{"formula": "Mn2PdAu9", "sg": "P4/mmm", "xc": "r2SCAN", "average volume of manganese atoms by Bader partitioning [Å³]": 11.2, "average volume of palladium atoms by Bader partitioning [Å³]": 15.6, "average volume of gold atoms by Bader partitioning [Å³]": 18.5}
{"formula": "Na2MgNiF6", "sg": "P21/c", "xc": "r2SCAN+U", "average volume of sodium atoms by Bader partitioning [Å³]": 8.0, "average volume of magnesium atoms by Bader partitioning [Å³]": 4.4, "average volume of nickel atoms by Bader partitioning [Å³]": 8.6, "average volume of fluorine atoms by Bader partitioning [Å³]": 13.8}
{"formula": "Na2MnSiO4", "sg": "Pc", "xc": "r2SCAN+U", "average volume of sodium atoms by Bader partitioning [Å³]": 8.8, "average volume of manganese atoms by Bader partitioning [Å³]": 12.8, "average volume of silicon atoms by Bader partitioning [Å³]": 2.9, "average volume of oxygen atoms by Bader partitioning [Å³]": 17.8}
{"formula": "La3Co4Ge4", "sg": "I-43m", "xc": "r2SCAN", "average volume of lanthanum atoms by Bader partitioning [Å³]": 22.0, "average volume of cobalt atoms by Bader partitioning [Å³]": 13.9, "average volume of germanium atoms by Bader partitioning [Å³]": 21.1}
{"formula": "Ca2ZnPtO6", "sg": "P21/c", "xc": "r2SCAN", "average volume of calcium atoms by Bader partitioning [Å³]": 11.2, "average volume of zinc atoms by Bader partitioning [Å³]": 8.3, "average volume of platinum atoms by Bader partitioning [Å³]": 11.2, "average volume of oxygen atoms by Bader partitioning [Å³]": 12.3}
{"formula": "Zr2Pd2AlSb", "sg": "I-42d", "xc": "r2SCAN", "average volume of zirconium atoms by Bader partitioning [Å³]": 15.4, "average volume of palladium atoms by Bader partitioning [Å³]": 26.5, "average volume of aluminum atoms by Bader partitioning [Å³]": 12.8, "average volume of antimony atoms by Bader partitioning [Å³]": 27.3}
{"formula": "BaIn4Sn2", "sg": "P42/mnm", "xc": "r2SCAN", "average volume of barium atoms by Bader partitioning [Å³]": 30.9, "average volume of indium atoms by Bader partitioning [Å³]": 27.9, "average volume of tin atoms by Bader partitioning [Å³]": 34.7}
{"formula": "MgIn4Sn5", "sg": "P4/mmm", "xc": "r2SCAN", "average volume of magnesium atoms by Bader partitioning [Å³]": 8.4, "average volume of indium atoms by Bader partitioning [Å³]": 25.6, "average volume of tin atoms by Bader partitioning [Å³]": 30.4}